Computed values

TiN(001)/a-HfO2/TiN(001) MIM structure with 5.2 added oxygen atoms per nm², O atom (bonded to 4 Hf at 2.03 to 2.54 Å; 0.2 Å from the defect's centre; 4.2 Å into the amorphous HfO2 from the electrode's outer plane) at an O vacancy (4.2 Å into the amorphous HfO2 from the electrode's outer plane) in a stack | r²SCAN ΔSCF (remark: atoms' shifts narrowly missed their lab check; one small model of the interface; the stack has a lower, rebuilt form; includes a wider rearrangement of the stack; atoms move off their sites; the defect has rebonded away from its first site; the oxide's binding energies are probably too high) | Fermi-level-referenced O 1s binding energy (calibrated with one measured line): 530.43 eV
amorphous In-Ga-Zn oxide (In:Ga:Zn = 4:2:3), O atom (neighbours Zn at 1.87 Å (which has 4 O), Zn at 1.99 Å (4 O), In at 2.03 Å (4 O)), defect-free, quenched sample 3, 1 eV broadening, energy scale calibrated to ZnO's measured peak | r²SCAN with half a core hole (remark: not checked against measurements; a learned potential made the glass) | maximum cross-section σ_max of the 1st of 3 O K-edge absorption peaks: 0.93 Mb | σ_peak (O K-edge, 2nd of 3 peaks): 0.91 Mb | O K-edge NEXAFS cross section at the 3rd of 3 maxima: 0.48 Mb
Cu(C2O4)(OH)(H2O)2⁻ (aq), square pyramidal, doublet, ligand bound by 2 carboxyl O; ligand, in any protonation state: oxalate | B3LYP-D4/C-PCM with no outer waters | largest harmonic vibrational wave number ν̃: 3842 1/cm
a-InZnO (In:Zn = 1:1), O atom (bonded to 2 In and 1 Zn; 2.96 Å from the defect) at interstitial H (charge -1; as H on metal; nearest metals In at 1.8 Å, Zn at 2.3 Å, Zn at 2.6 Å, Zn at 2.7 Å and In at 3.2 Å) | r²SCAN (remark: not checked against measurements; a learned potential made the glass; usually not the lowest form at this charge; without the cell's charged background, about 0.2 eV higher per unit of positive charge; with the core hole its sign may differ) | initial-state O 1s core-level binding energy shift relative to the O average in the defect-free film: -0.72 eV | initial-state O 1s core-level shift (CLS) from the same atom's binding energy in the pristine structure: -0.55 eV
unsupported (010) nanosheet comprising 5 cationic layers of m-HfO2 (P21/c), pristine surface | one-shot HSE06 on r²SCAN+rVV10 orbitals and geometries (remark: not checked against measurements; it may have no barrier to the lower form; only metastable; the k-mesh can miss a band edge) | E_EA from the bulk CB edge on the high-vacuum-level side of the film: 3.25 eV | electron affinity E_vac − E_C (bulk E_C, lower of the two faces' vacuum levels): 3.18 eV
Mo(110) with 3.6×10¹⁴ F/cm² on its terrace, etch step *MoF2 + *F → MoF3(g) (the Mo is an adatom, and takes F from the terrace), 1.12 nm² slab cell | RPBE//r²SCAN+rVV10 (remark: not checked against measurements; a structure isn't fully relaxed; its electronic state is in doubt) | reaction energy with the adsorbed products as the final state: 0.71 eV
(0001)-oriented WZ Al0.67Sc0.33N between two shorted SrNbO3(001) electrodes terminated by SrO planes, 8 cation planes thick, ordered alloy with zigzag chains of the rarer cation, cubic perovskite SrNbO3 strained to fit the film, abrupt single-domain model | r²SCAN+rVV10 (remark: not checked against measurements; an electrode reconstructed) | out-of-plane strain ε_33 at the film's midplane (reference: bulk at the same in-plane lattice): -2.2 %
wet-etch step in which aqueous F⁻ breaks the Ge-Si bond of the SiGe cluster model Ge(OH)3-SiH3, 3 additional explicit water molecules, 1 M etchant, associative mechanism | LC-ωPBE-D3(BJ)/SMD//B3LYP-D4 (remark: this method missed its lab check) | G(product complex) − G(separated reactants) at 25 °C: 4.5 kJ mol⁻¹
CH3NCH2 adsorbed on the (010) surface of ScSi with mixed Sc/Si termination (lattice parameters c < a < b) | RPBE//rev-vdW-DF2 (remark: the same calculation in rev-vdW-DF2 missed its lab check; the program warned about an electronic state) | ΔE_ads (negative for stable adsorption): -1.07 eV | formation energy w.r.t. CH4(g) + NH3(g) + H2(g): 2.25 eV
a-Si:H with 10 at.% H (H12Si108 model), reaction Si-Si + NH3 → Si-NH2 + H-Si of one molecule with one Si-Si bond, at one 2.45 Å bond picked for a low product, with the attacked Si bonded to 1 H and 3 Si, and the leaving Si to 4 Si at angles of 109°, 119° and 122° to the bond | PBE0-D3(BJ) on r²SCAN+rVV10 geometries (remark: the same calculation in r2SCAN+rVV10 missed its lab check on reaction energies; a learned potential made the glass; some cells of the glass have a lower form; the energy may include a settling of the glass) | ΔE_rxn (vs. free molecule + empty glass, negative = favourable): -1.63 eV
elementary step CH3O* → HCHO* + H* on the Al-terminated (110) surface of γ-TiAl | harmonic transition-state theory on r²SCAN+rVV10//rev-vdW-DF2 (remark: the same calculation in rev-vdW-DF2 missed its lab check on barriers; the slab's lower magnetic state isn't used) | log10 of the forward rate constant in s⁻¹ at 200 °C: -2.2 | log10 of the forward rate constant in s⁻¹ at 300 °C: 0.2 | log10 of the forward rate constant in s⁻¹ at 400 °C: 1.9 | log₁₀(k_−1/s⁻¹), reverse step, per site with θ = 1 for each reacting adsorbate, T = 300 °C: -0.8
a free-standing (0001) film of 12 cation layers cut from α (corundum, R-3c) Al2O3, indexed on a 4.8 × 4.8 × 13.0 Å cell, bare | r²SCAN+rVV10 (remark: not checked against measurements) | mean QTAIM charge of the cations in cation plane 1 from the surface (top and bottom averaged): 2.48 e | mean QTAIM charge of the cations in cation plane 2 from the surface (top and bottom averaged): 2.52 e | mean QTAIM charge of the cations in cation plane 3 from the surface (top and bottom averaged): 2.52 e | mean QTAIM charge of the cations in cation plane 4 from the surface (top and bottom averaged): 2.52 e | mean QTAIM charge of the cations in cation plane 5 from the surface (top and bottom averaged): 2.52 e | mean QTAIM charge of the cations in cation plane 6 from the surface (top and bottom averaged): 2.52 e